Crystal & Space group & Case & Theory & Result \\
\hline
SrGeIrO6 & P-31c & - & DFT-r2SCAN & rms displacement at 298 K (O, c) 0.091 Å; rms displacement at 298 K (O, perpendicular to c) 0.084 Å \\
K₃Ca₂UTe₆ (potassium calcium uranium telluride) & #12 & at 300 K & r²SCAN+rVV10 & frequency below which heat is carried in 100 nm grains (50%) 42 cm-1; frequency below which heat is carried in 100 nm grains (90%) 77 cm-1 \\